model Mo native-oxide surface (amorphous MoO3, 4.1 OH sites/nm²) with respect to amorphous SiO2 (4.1 OH sites/nm²), initial uptake of dicarbonyl(methylcyclopentadienyl)(nitrosyl)molybdenum with no inhibitor, 10 Pa precursor partial pressure by transition-state theory on HSE06-D3(BJ)//r2SCAN+rVV10 (no better than guessing on published processes) (remark: r2SCAN+rVV10 missed its lab check on sticking probabilities; first steps on ideal surfaces, not a film's selectivity; one patch of a glass that a learned potential made; the slab has a lower form; this approach missed its lab check on selectivity; uptake on oxidised Mo is rough) -> orders of magnitude in uptake-rate ratio, oxidized Mo over SiO2, at 150 °C 8.1, orders of magnitude in uptake-rate ratio, oxidized Mo over SiO2, at 250 °C 6.2, orders of magnitude in uptake-rate ratio, oxidized Mo over SiO2, at 350 °C 5.0